DFT results

Within HSE06 hybrid DFT, YCu₄In in F4̄3m (r²SCAN geometry) (remark: its Fermi surface is small, so slight doping could change this greatly) is found to have a ballistic conductance per area (across the (001) plane) of 0.0113 ×10¹⁵ S/m², a ballistic conductance per area (across the (110) plane) of 0.0118 ×10¹⁵ S/m² and a ballistic conductance per area (across the (111) plane) of 0.0119 ×10¹⁵ S/m².